LaPd2Al3 (space group Cmcm) was studied in r2SCAN, where its NN Pd–Al separation equals 2.50 Å and its NN La–Al separation equals 3.28 Å.
MnPd4 intermetallic (space group I4/m) was studied in r2SCAN, where its NN Mn–Pd separation equals 2.75 Å and its shortest Pd–Pd bond length equals 2.75 Å.
Within r2SCAN, lutetium osmium oxide (Lu5Os2O12) (space group C2/m) is found to have a NN Os–O separation of 1.95 Å and a NN Lu–O separation of 2.13 Å.
Sc2Fe3Si5 (space group Ibam) was studied in r2SCAN, where its NN Fe–Si separation equals 2.21 Å and its NN Sc–Si separation equals 2.75 Å.
Within r2SCAN, Hf2BBi (space group R-3m) is found to have a NN Hf–B separation of 2.37 Å and a NN Hf–Bi separation of 3.14 Å.
Within r2SCAN, sodium technetium oxide (Na2TcO4) (space group Fd-3m) is found to have a NN Tc–O separation of 1.77 Å and a NN Na–O separation of 2.38 Å.
CdH2SeBr2 (space group Cmc21) was studied in r²SCAN+rVV10, where its NN H–Se separation equals 1.48 Å, its NN H–Br separation equals 2.65 Å and its NN Cd–Br separation equals 2.71 Å.
V3CoRu2 (space group Cmmm) was studied in r2SCAN, where its NN V–Co separation equals 2.52 Å and its NN V–Ru separation equals 2.56 Å.
La3PtGa3 intermetallic (space group C2/m) was studied in r2SCAN, where its NN Pt–Ga separation equals 2.58 Å, its shortest Ga–Ga bond length equals 2.59 Å, its NN La–Pt separation equals 3.16 Å and its NN La–Ga separation equals 3.18 Å.
Ru4PtGa5 intermetallic (space group P4/mmm) was studied in r2SCAN, where its NN Ru–Ga separation equals 2.54 Å and its NN Pt–Ga separation equals 2.69 Å.
Ta4Mn intermetallic (space group I4/m) was studied in r2SCAN, where its NN Ta–Mn separation equals 2.68 Å.
RaMn(PO4)F2 (space group P2_1/c) was studied in r²SCAN+U, where its NN P–O separation equals 1.52 Å, its NN Mn–F separation equals 1.86 Å, its NN Mn–O separation equals 1.90 Å and its NN Ra–F separation equals 2.63 Å.
Within r2SCAN, Eu2RhCuIn4 intermetallic (space group Amm2) is found to have a NN Cu–In separation of 2.70 Å, a NN Rh–In separation of 2.77 Å, a NN Eu–Rh separation of 2.94 Å and a NN Eu–Cu separation of 3.03 Å.
Within r2SCAN, yttrium manganese silicide (YMn4Si2) (space group Cmmm) is found to have a shortest Si–Si bond length of 2.41 Å, a NN Mn–Si separation of 2.42 Å and a NN Y–Si separation of 3.04 Å.
ScFeZn intermetallic (space group Imma) was studied in r2SCAN, where its shortest Fe–Fe bond length equals 2.53 Å, its NN Fe–Zn separation equals 2.56 Å and its NN Sc–Fe separation equals 2.94 Å.
Within r²SCAN+U, actinium copper ruthenium oxide (Ac3Cu2RuO9) (space group C2/m) is found to have a NN Cu–O separation of 1.91 Å, a NN Ru–O separation of 1.94 Å and a NN Ac–O separation of 2.64 Å.
Within r2SCAN, LiMoO2(PO4) (space group Pbcn) is found to have a NN P–O separation of 1.50 Å, a NN Mo–O separation of 1.70 Å and a NN Li–O separation of 1.90 Å.
rubidium potassium platinum sulfide (RbKPtS2) (space group Imm2) was studied in r²SCAN+rVV10, where its NN Pt–S separation equals 2.37 Å, its NN K–S separation equals 3.29 Å and its NN Rb–S separation equals 3.29 Å.
Within r2SCAN, Na3Sc(PO4)2 (space group C2/m) is found to have a NN P–O separation of 1.51 Å, a NN Sc–O separation of 2.07 Å and a NN Na–O separation of 2.25 Å.
Within r²SCAN+rVV10, Ba2N2I (space group C2/c) is found to have a shortest N–N bond length of 1.29 Å, a NN Ba–N separation of 2.56 Å and a NN Ba–I separation of 3.57 Å.
calcium zinc silicide (Ca3Zn2Si3) (space group Cmcm) was studied in r2SCAN, where its shortest Si–Si bond length equals 2.34 Å, its NN Zn–Si separation equals 2.43 Å and its NN Ca–Si separation equals 2.96 Å.
cesium neodymium holmium telluride (Cs3Nd2HoTe6) (space group C2/m) was studied in r²SCAN+rVV10, where its NN Ho–Te separation equals 3.10 Å, its NN Nd–Te separation equals 3.18 Å and its NN Cs–Te separation equals 3.76 Å.
In2UCl6 (space group P21/c) was studied in r²SCAN+U, where its NN U–Cl separation equals 2.62 Å and its NN In–Cl separation equals 3.09 Å.
Within r²SCAN+rVV10, C11H11BF2O3S (space group P-1) is found to have a NN C–H separation of 1.08 Å, a NN C–O separation of 1.30 Å, a NN B–F separation of 1.38 Å, a shortest C–C bond length of 1.38 Å and a NN C–S separation of 1.73 Å.